{"formula": "LaBiAl2O6", "sg": "I-42m, tetragonal", "xc": "SevenNet-l3i5 (machine-learned potential)", "frequency of the lowest Γ-point optical mode (negative values denote imaginary frequencies) [1/cm]": -122.7}
{"formula": "NaLiSc2Hf4O12", "sg": "Pm, monoclinic", "xc": "MACE-MPA-0 (machine-learned potential)", "frequency of the lowest Γ-point optical mode (negative values denote imaginary frequencies) [1/cm]": 66.04}
{"formula": "Ba3In2O3Te3", "sg": "Imm2", "xc": "MACE-MPA-0 (machine-learned potential)", "frequency of the lowest Γ-point optical mode (negative values denote imaginary frequencies) [1/cm]": -122.5}
{"formula": "GaSe", "case": "free-standing 2D crystal", "xc": "SCAN", "frequency of the lowest Γ-point optical mode (negative values denote imaginary frequencies) [1/cm]": 51.01}
{"formula": "InGaAlSb3", "sg": "Pmm2, orthorhombic", "xc": "PET-OMat-S (machine-learned potential)", "frequency of the lowest Γ-point optical mode (negative values denote imaginary frequencies) [1/cm]": 33.14}
{"formula": "Cs4SnS4", "sg": "P-43m", "xc": "PET-MAD-S 1.6 (machine-learned potential)", "frequency of the lowest Γ-point optical mode (negative values denote imaginary frequencies) [1/cm]": 42.77}
{"formula": "Pd2Te2SeS", "sg": "Pm, monoclinic", "xc": "PET-MAD-S 1.6 (machine-learned potential)", "frequency of the lowest Γ-point optical mode (negative values denote imaginary frequencies) [1/cm]": 78.09}
{"formula": "MgGeO2", "sg": "P4/nmm, tetragonal", "xc": "vdW-DF-cx", "frequency of the lowest Γ-point optical mode (negative values denote imaginary frequencies) [1/cm]": -160.0}
{"formula": "TiMo", "sg": "Cmmm, orthorhombic", "case": "sheared by +2.4% between the [100] and [010] axes", "xc": "EAM (force field)", "remark": "doubtful: it relaxed to a cell whose proportions differ from the given one's by over 8%", "frequency of the lowest Γ-point optical mode (negative values denote imaginary frequencies) [1/cm]": 114.9}
{"formula": "Sn2Pb3Si3", "sg": "P3m1", "xc": "MACE-MPA-0 (machine-learned potential)", "frequency of the lowest Γ-point optical mode (negative values denote imaginary frequencies) [1/cm]": 25.75}
{"formula": "NbSe2", "case": "sheet, +0.75% biaxial strain in its plane", "xc": "MACE-MPA-0 (machine-learned potential)", "frequency of the lowest Γ-point optical mode (negative values denote imaginary frequencies) [1/cm]": 109.9}
{"formula": "WCo3PtPd3", "sg": "P-4m2, tetragonal", "xc": "MACE-MPA-0 (machine-learned potential)", "frequency of the lowest Γ-point optical mode (negative values denote imaginary frequencies) [1/cm]": 81.06}
{"formula": "BaFe2SnO6", "sg": "P4/mmm, tetragonal", "xc": "PET-OMat-S (machine-learned potential)", "frequency of the lowest Γ-point optical mode (negative values denote imaginary frequencies) [1/cm]": -144.9}
{"formula": "Cr5PtNi4", "sg": "P4/mmm, tetragonal", "xc": "SevenNet-0 (machine-learned potential)", "frequency of the lowest Γ-point optical mode (negative values denote imaginary frequencies) [1/cm]": 53.75}
{"formula": "ordered W0.5Mo0.5N", "sg": "P-3m1, trigonal", "xc": "PET-OMAD-S (machine-learned potential)", "frequency of the lowest Γ-point optical mode (negative values denote imaginary frequencies) [1/cm]": 153.3}
{"formula": "LiMg2Pt", "sg": "Fm-3m, cubic", "case": "+1% (001) biaxial strain", "xc": "PET-OMAD-S (machine-learned potential)", "frequency of the lowest Γ-point optical mode (negative values denote imaginary frequencies) [1/cm]": 154.4}